[PW91] SbAs (space group No. 160) (remark: doubtful: the cell and its end members may not have kept one structure): energy of mixing from Sb and As in the R-3m structure = -11.05 meV/atom